Calculated properties

According to vdW-DF3-opt1, a Br atom occupying a B lattice site in hexagonal HfB2 (1 in 16) (remark: doubtful: the cell, or its vacuum, may be too small for this result) has a density of states within about 0.4 eV of the Fermi energy of 0.200 states/eV per atom.
At the LDA (VWN) level, a 2D form of SiSe2 in P-4m2, tetragonal (3 layers) shows a hole effective mass (harmonic mean over directions) of 0.505 m_e.